Computed values

compound, symmetry, theory, density [g/cm³], cohesive energy [eV/atom]
IrRu2TaTiGeSi, "Cc, monoclinic", r2SCAN meta-GGA, 11.23, 6.54